Calculated properties

Within DFT-r2SCAN, a Crᵢ center in Si-I (+1 charge state with 5 unpaired e⁻) is found to have a distance from Cr to Si (the 4 nearest Si) of 2.47 Å, a stretching force constant between Cr and Si (the 4 nearest Si) of 4.9 eV/Å², a distance from Cr to Si (the 5th to 10th nearest Si) of 2.74 Å and a stretching force constant between Cr and Si (the 5th to 10th nearest Si) of 1.3 eV/Å².